First-principles data

B4As3P (space group P-43m, #215) was studied in G0W0 with spin-orbit coupling, where its computed bandgap energy equals 2.01 eV.
Within G0W0 with the Bethe-Salpeter equation (from r2SCAN), As2Cl5 (space group P-1) is found to have a computed optical band gap (G0W0-BSE) of 2.46 eV, an energy of the lowest-lying direct excitonic state at the G₀W₀+BSE level of 2.49 eV and a computed binding energy of the exciton associated with the optical gap of 1.71 eV.
ZnSn3O6 (space group Ia-3, #206) was studied in r2SCAN, where its minimum plasma energy over polarizations equals 2.19 eV, its principal plasma energy ratio ħω_p,mid/ħω_p,max equals 1, its flat-surface absorptance averaged over the solar spectrum equals 65 %, its light transmittance τv of a layer of thickness 10 nm under daylight illumination equals 81 %, its −Re(ε)/Im(ε) at a wavelength of 633 nm equals 0.00 and its 633 nm reflectivity equals 6 %.
CdAsP (space group I212121, #24) was studied in r2SCAN+rVV10, where its computed bandgap energy equals 0.83 eV.
SrAlSn (space group P3m1) was studied in r2SCAN, where its enthalpy of formation equals -0.50 eV/atom.
Within HSE06, Cs3AsS3 (space group P213, #198) is found to have a computed bandgap energy of 3.38 eV.
Within r2SCAN, Sc2InGe2 (space group P4/mbm, #127) is found to have an enthalpy of formation of -0.65 eV/atom.
the MgBeF4(0 1 0) surface (space group Cmcm, #63) was studied in r2SCAN+rVV10, where its specific surface energy equals 0.73 J m-2.